bare wurtzite ZnO(10-10), ordered monolayer of the phosphonic acid C12H27O3P (R-PO(OH)2 → RPO3H* + H*, R = dodecyl, H* on a surface anion), 2.98 molecules per nm², 1 per cell
functional: BEEF-vdW on rev-vdW-DF2 geometries
remark: this kind of calculation missed its lab check; such changes were mostly too negative
coating-induced work function change Δφ from the vacuum level shift under flat-band conditions: -0.50 eV

bare Mo(110), O atom (bonded to C and Ru, and to Mo of the surface; one of 3 alike) of intact adsorbed Ru(acac)3, coverage 0.65 per nm²
functional: r2SCAN ΔSCF on r2SCAN+rVV10 geometries
remark: not checked against measurements; partly dissociated, with a bond stretched by over 18%; at best metastable, as a reacted form is lower
work-function-corrected O 1s binding energy shift vs. O with 2 bonded H neighbours in H2O vapour (Φ of the adsorbate-free surface added): -3.74 eV
oxygen 1s chemical shift (initial-state part, relative to oxygen bonded to 2 H in H2O vapour, after adding the work function of the surface without adsorbates): 1.69 eV
final-state (FS) term of the O 1s CLS (ref. O bound to 2 H in H2O gas, adsorbate-free surface WF added): -5.43 eV